crystal	space group	theory	volume [Å3/atom]
Au5Mo	Amm2, orthorhombic	PBEsol	16.7